| Crystal | Symmetry | Case | Functional | Formation energy [eV] |
|---|---|---|---|---|
| Co2PtNi | I4/mmm, tetragonal | neutral Ni_Pt, 36-atom cell, chemical potentials of the pure elements | GGA-PBEsol | 0.36 |